Calculated properties

1. gas-phase ligand-exchange reaction HfHCl3 + AlH3 → HfH2Cl2 + AlH2Cl: collision-limit rate theory on r2SCAN-D4//ωB97X-D3(BJ) (remark: not checked against measurements; no saddle was found, and the real rate may be far lower; the pair may be trapped as a complex) log10 of an upper bound on the rate constant in cm³ molecule⁻¹ s⁻¹ (100 °C, high-pressure limit) -15.5, log10 of an upper bound on the rate constant in cm³ molecule⁻¹ s⁻¹ (200 °C, high-pressure limit) -13.9, log10 of an upper bound on the rate constant in cm³ molecule⁻¹ s⁻¹ (300 °C, high-pressure limit) -12.9, log10 of an upper bound on the rate constant in cm³ molecule⁻¹ s⁻¹ (400 °C, high-pressure limit) -12.1